Crystal & Space group & Case & Method & Remark & Result \\
\hline
alpha-quartz silicon dioxide & P3$_{2}$21 & complex formed by Al at the Si position and K at an interstitial site, charge state 0 & r²SCAN & such values missed their lab check & initial-state Si 2p BE shift vs. pristine bulk (one atom, 4.3 Å from defect center) 0.51 eV \\
4H-SiC & P63mc & B on Si's site next to Sc on Si's site, 4H polytype, charge 0, on the Si site with 4 C at 1.88 to 1.89 Å & r²SCAN & such values missed their lab check & initial-state Si 2p core-level binding energy shift relative to the pristine crystal for an atom 2.7 Å from the defect center (higher value of 2 inequivalent site types at that distance) 0.28 eV; initial-state Si 2p BE shift vs. pristine bulk (one atom, 2.8 Å from defect center) 0.26 eV; initial-state C 1s BE shift vs. pristine bulk (one atom, 2.8 Å from defect center) 1.80 eV; initial-state C 1s BE shift vs. pristine bulk (one atom, 3.4 Å from defect center) 0.57 eV; initial-state C 1s BE shift vs. pristine bulk (one atom, 3.5 Å from defect center) -0.88 eV; initial-state Si 2p BE shift vs. pristine bulk (one atom, 3.9 Å from defect center) -0.05 eV \\